Computed values

Crystal; Symmetry; System; Functional; Remark; ¹⁷O A_iso [MHz]; ¹⁷O anisotropic HFCC A_aniso (A∥ = A_iso + 2A_aniso) [MHz]; Voronoi atomic spin population ρ [electrons]; N_p↑ − N_p↓ in the atom's PAW sphere [electrons]
polar orthorhombic HfO2; Pca21; Y-Ta pair (YHf–TaHf), charge -1, spin 1/2, about C1 symmetry, nucleus: O with 3 Hf at 2.13 to 2.25 Å and 1 Ta at 2.14 Å, 2.14 Å from the atom with the most spin; hybrid DFT (HSE06); the electron may be partly the host's own; 1.31; -3.52; 0.040; 0.007